crystal	system	theory	remark	result
amorphous In-Zn oxide (In:Zn = 1:2)	Zn atom (bonded to 4 O; 3.45 Å from the defect) at an O vacancy holding one H (charge +1; as H on metal; the missing O was bonded to 3 In and 2 Zn; nearest metals Zn at 1.9 Å, In at 2.1 Å, In at 2.5 Å, In at 2.7 Å and Zn at 2.7 Å)	DFT (r2SCAN)	such values missed their lab check; a learned potential made the glass	quadrupole coupling C_Q of ⁶⁷Zn 22.8 MHz; field-gradient asymmetry η 0.42
InGaZnO4 quenched into the amorphous state at 270 K ps⁻¹	Zn atom (bonded to 4 O; 3.01 Å from the defect) at an O vacancy with one H 4.0 Å away (charge +1; as H on metal; the missing O was bonded to 1 In and 2 Zn; the metals nearest to the vacant site are Zn at 1.8 Å, In at 2.2 Å, Zn at 2.3 Å, In at 2.8 Å and Ga at 3.1 Å)	DFT (r2SCAN)	such values missed their lab check; a learned potential made the glass; includes a lasting rearrangement of the glass	quadrupole coupling C_Q of ⁶⁷Zn 22.9 MHz; field-gradient asymmetry η 0.14
In-Zn-O in the amorphous phase (In:Zn at. ratio 1:5)	Zn atom (bonded to 4 O; 3.26 Å from the defect) at interstitial H (charge +1; as a hydroxyl; nearest metals Zn at 2.4 Å, Zn at 2.6 Å, Zn at 2.6 Å, Zn at 2.8 Å and Zn at 2.9 Å)	DFT (r2SCAN)	such values missed their lab check; a learned potential made the glass; includes a lasting rearrangement of the glass	quadrupole coupling C_Q of ⁶⁷Zn 24.0 MHz; field-gradient asymmetry η 0.80
non-crystalline In–Ga–Zn oxide with [In]:[Ga]:[Zn] = 1:3:6	Zn atom (bonded to 4 O; 2.32 Å from the defect) at interstitial H (charge +1; as a hydroxyl; nearest metals Ga at 2.2 Å, Zn at 2.3 Å, Zn at 2.3 Å, Zn at 2.7 Å and Zn at 2.8 Å)	HSE06 on r2SCAN geometries	such values missed their lab check; a learned potential made the glass; includes a lasting rearrangement of the glass	quadrupole coupling C_Q of ⁶⁷Zn -14.5 MHz
amorphous Ga-Zn oxide (Ga:Zn = 1:5)	Zn atom (bonded to 3 O and 1 H; to 3 O without the defect; 1.80 Å from the defect) at an O vacancy holding one H (charge -1; as H on metal; the missing O was bonded to 4 Zn; nearest metals Zn at 1.6 Å, Zn at 1.8 Å, Zn at 1.8 Å, Zn at 2.5 Å and Zn at 3.4 Å)	LAK on r2SCAN geometries	such values missed their lab check; a learned potential made the glass; metals trap two of the electrons, and in HSE06 such forms are almost never as stable as charge +1	quadrupole coupling C_Q of ⁶⁷Zn 21.3 MHz
non-crystalline In–Ga–Zn oxide with [In]:[Ga]:[Zn] = 2:1:3	Zn atom (bonded to 4 O; 2.75 Å from the defect) (the lower in coupling of 2 such) at interstitial H (charge +1; as a hydroxyl; nearest metals In at 2.5 Å, Zn at 2.6 Å, In at 2.6 Å, Zn at 2.7 Å and Zn at 2.8 Å)	HSE06 on r2SCAN geometries	such values missed their lab check; a learned potential made the glass	quadrupole coupling C_Q of ⁶⁷Zn -21.9 MHz
amorphous Ga-Zn oxide (Ga:Zn = 1:2)	Zn atom (bonded to 4 O; 3.30 Å from the defect) at an O vacancy holding one H (charge +1; as H on metal; the missing O was bonded to 2 Ga and 1 Zn; nearest metals Ga at 2.1 Å, Zn at 2.3 Å, Ga at 2.4 Å, Ga at 3.0 Å and Zn at 3.2 Å)	LAK on r2SCAN geometries	such values missed their lab check; a learned potential made the glass; includes a lasting rearrangement of the glass; the sign means little, as η is near 1	quadrupole coupling C_Q of ⁶⁷Zn 18.2 MHz
non-crystalline In–Ga–Zn oxide with [In]:[Ga]:[Zn] = 1:1:4	Zn atom (bonded to 4 O at 1.95 to 2.07 Å), defect-free, quenched sample 5	HSE06 on r2SCAN geometries	such values missed their lab check; a learned potential made the glass; the sign means little, as η is near 1	quadrupole coupling C_Q of ⁶⁷Zn -16.1 MHz
non-crystalline In–Ga–Zn oxide with [In]:[Ga]:[Zn] = 1:3:2	Zn atom (bonded to 5 O at 1.94 to 2.35 Å), defect-free, quenched sample 6	HSE06 on r2SCAN geometries	such values missed their lab check; a learned potential made the glass	quadrupole coupling C_Q of ⁶⁷Zn -9.3 MHz
In-Zn-O in the amorphous phase (In:Zn at. ratio 1:3)	Zn atom (neighbours O at 1.94, 2.02 and 2.06 Å; H at 1.74 Å; nearest metal Zn at 2.75 Å; 1.74 Å from the defect) at an O vacancy holding one H (charge -1; as H on metal; the missing O was bonded to 1 In and 3 Zn; nearest metals Zn at 1.9 Å, Zn at 2.1 Å, Zn at 2.1 Å, In at 2.2 Å and Zn at 3.1 Å)	LAK on r2SCAN geometries	such values missed their lab check; a learned potential made the glass; it may ionize in a larger cell; metals trap two of the electrons, and in HSE06 such forms are almost never as stable as charge +1	quadrupole coupling C_Q of ⁶⁷Zn -18.4 MHz; field-gradient asymmetry η 0.25